| Crystal | System | Method | Remark | Result |
|---|---|---|---|---|
| decomposition of adsorbed CC(C)O to adsorbed CCO and adsorbed atomic carbon on the Mo(110) surface | - | rev-vdW-DF2 | not checked against measurements | ΔrE for separately adsorbed species -0.70 eV |
| reaction CH3C(CH3)O* + O* → CH3C(CH2)O* + OH* on the Ru(0001) surface | - | rev-vdW-DF2 | not checked against measurements | ΔrE for separately adsorbed species 0.11 eV |
| the reaction SiHCl* → SiCl* + H* on Rh(211) | - | rev-vdW-DF2 | not checked against measurements | ΔrE for separately adsorbed species -1.23 eV |
| methylated amorphous SiO2 as a model for SiOCH, with 2.8 Si–CH3 nm⁻² and 1.4 OH nm⁻² | reaction [C2H3O2]* + Ru(C6H6)(chd) → [C2H3O2]Ru(C6H6)* + chd (Ru(C6H6)(chd) = (benzene)(1,3-cyclohexadiene)ruthenium) at a full inhibitor layer of acetic acid (bound by AcOH + OH* → C2H3O2* + H2O; 0.7 per nm²), 1.45 nm² supercell | ωB97M-V//r2SCAN+rVV10 | not checked against measurements; one patch of a glass that a learned potential made; the separated products may be too high; the slab may have a lower form | reaction energy between isolated reactants and isolated products 3.30 eV |
| the reaction SiCl3I* → SiCl3* + I* on Si-terminated IrSi(011) (axes b < a < c) | - | RPBE//rev-vdW-DF2 | not checked against measurements | ΔrE for separately adsorbed species -1.48 eV |
| Si0.5Ge0.5(100)-(2×1) slab with every dimer atom bonded to a single Cl | etch step (*Si)2(*SiCl)GeCl → the surface without it + GeCl2(g) (GeCl2 leaving, with its neighbour's Cl), initial bond lengths at one Ge site: Ge–Cl 2.16 Å, Ge–Si 2.40, 2.41, 2.46 Å, cell area 1.22 nm² | rev-vdW-DF2//r2SCAN+rVV10 | not checked against measurements; one random arrangement of the alloy | reaction energy to the separated products, at the best site found 4.16 eV |
| the reaction Ti(CH3)* → Ti(CH2)* + H* on Si-terminated TiSi(210) (axes b < c < a) | - | optB88-vdW//rev-vdW-DF2 | this method puts whole depositions too far uphill | ΔrE for separately adsorbed species 0.41 eV |
| the reaction CH3CCHCCH2* → CH3CCHCCH* + H* on Si-terminated NiSi2(111) | - | r2SCAN+rVV10//rev-vdW-DF2 | not checked against measurements | ΔrE for separately adsorbed species 0.48 eV |
| reaction Ru(dmbd)(CO)2* → Ru(CO)2* + dmbd* on Al-terminated RuAl(100) | dmbd: 2,3-dimethylbutadiene | optB88-vdW//rev-vdW-DF2 | this method puts whole depositions too far uphill | ΔrE for separately adsorbed species -0.83 eV |
| AlH(CH3)2Br_ads → AlH(CH3)2_ads + Br_ads on aluminum-terminated Al3Ti(110) | - | r2SCAN+rVV10//rev-vdW-DF2 | this method puts whole depositions too far uphill | ΔrE for separately adsorbed species 0.05 eV |
| the reaction Ta(C2H5)(CH3)3Cl* + H* → Ta(CH3)3Cl* + C2H6* on Al-terminated Al3Ta(110) | - | rev-vdW-DF2 | this method puts whole depositions too far uphill | ΔrE for separately adsorbed species -1.45 eV |
| m-ZrO2(-111), clean surface | etch step *OH + *OH → *O + H2O(g) (H2O forming from OH and a neighbouring OH; once the site has reacted with 2 HBr), 1.33 nm² surface cell | r2SCAN+rVV10 | not checked against measurements; the initial surface may have a lower form | ΔEr for forming the separated products 2.58 eV; reaction energy excluding product desorption 0.77 eV |
| formation of CHCHC* and an adsorbed hydrogen atom from CH2CHC* on silicon-terminated C49-type TiSi2(021) (Miller indices for a < c < b) | - | RPBE//rev-vdW-DF2 | not checked against measurements | ΔrE for separately adsorbed species -0.13 eV |
| Ir(211) surface reaction cyclo[CH(O)CH2CH2CHCHCH2CH2CH]* → 1,5-cyclooctadiene* + O* | cod: 1,5-cyclooctadiene | RPBE//rev-vdW-DF2 | not checked against measurements | ΔrE for separately adsorbed species -1.04 eV |
| conversion of adsorbed MoO2(NH3)Cl to adsorbed MoO2(HCl)(NH2) on Mo/N-terminated β-Mo2N(001) | - | rev-vdW-DF2 | this method puts whole depositions too far uphill; a bond is so stretched that an adsorbate may be little more than its pieces | ΔrE for separately adsorbed species 1.48 eV |
| reaction Al(C2H5)2(EtCp)* → Al(C2H5)(EtCp)* + C2H5* on Al/Ir-terminated IrAl(110) | - | r2SCAN+rVV10//rev-vdW-DF2 | this method puts whole depositions too far uphill | ΔrE for separately adsorbed species -0.18 eV |
| Co(TMEDA)Cl2* conversion to Co(TMEDA)Cl* by reaction with AlI2* (by-product AlClI2*) on the Al/Co-terminated CoAl(110) slab | tmeda: tetramethylethylenediamine | r2SCAN+rVV10//rev-vdW-DF2 | this method puts whole depositions too far uphill; the energy of spin polarization is rev-vdW-DF2's; a bond is so stretched that an adsorbate may be little more than its pieces; an adsorbate has partly split; the slab's lower magnetic state isn't used | ΔrE for separately adsorbed species -1.26 eV |
| surface reaction CH2NC(CH3)NC(a) → CH3CNCH2(a) + CN(a) over Ni-terminated Ni2Si(100) (δ phase, axes b < a < c) | - | RPBE//rev-vdW-DF2 | not checked against measurements | ΔrE for separately adsorbed species -0.45 eV |
| bare TiN(100) | etch step CCl4(g) → CCl3 (on 2 Ti) + Cl (on 1 Ti), where the CCl3 is held only through its Cl, with no bond from its C to the surface (CCl4 breaking its C-Cl bond), 1.16 nm² cell | rev-vdW-DF2//r2SCAN+rVV10 | not checked against measurements; a far lower form of the product probably exists | reaction energy relative to the separated reactants -2.40 eV |
| amorphous InGaZnO4 surface with an OH density of 6.9 nm⁻² | reaction O-H* + O-WF5* → (O)2WF4* + HF (later ligand exchange; following O-H* + WF6 → O-WF5* + HF; the grafted W is bonded to one O and one OH of the surface), 1.16 nm² surface cell | HSE06-D3(BJ)//r2SCAN+rVV10 | not checked against measurements; one patch of a glass that a learned potential made | ΔE to the non-interacting products (reaction energy) 0.21 eV; surface reaction energy excluding product desorption 0.04 eV; E_des of the gaseous product 0.18 eV |
| W(110) with 5.3 Cl per nm² on its terrace | etch step *WCl3 + *Cl → WCl4(g) (the W is an adatom, and takes Cl from the terrace), 1.13 nm² cell | rev-vdW-DF2//r2SCAN+rVV10 | not checked against measurements; the open-shell product is less sure | ΔEr for forming the separated products 5.09 eV; desorption energy (E_des) of the gas-phase product 4.62 eV |
| amorphous Al2O3 surface with an OH density of 7.2 nm⁻² | reaction C5H9O2* + H2 → tBuCOOH + H* at a full inhibitor layer of pivalic acid (bound by tBuCOOH + OH* → C5H9O2* + H2O; 3.6 per nm²), 1.11 nm² supercell | rev-vdW-DF2//r2SCAN+rVV10 | r2SCAN+rVV10 missed its lab check on layers' densities and losses; one patch of a glass that a learned potential made; the slab has a lower form | ΔE, separated reactants → adsorbed products 0.96 eV; reaction energy between isolated reactants and isolated products 2.03 eV; product desorption energy 1.07 eV |
| decomposition of adsorbed cyclo[C(CH2CH3)(SiCl2)CHCHCHCH] to surface-bound ethylcyclopentadienyl and SiCl2 on the ruthenium/silicon-terminated (110) face of CsCl-structured RuSi | - | RPBE//rev-vdW-DF2 | not checked against measurements | ΔrE for separately adsorbed species -0.13 eV |
| Si(111), with one Cl on each top Si atom | etch step (*Si)3SiCl + Cl2(g) → (*Si)2SiCl2 + *SiCl (Cl2 breaking the Si-Si back bond), 1.15 nm² cell | ωB97M-V//r2SCAN+rVV10 | not checked against measurements; an adsorbed atom ends beneath the surface | lowest reaction energy found among the sites, separated reactants to product 0.36 eV |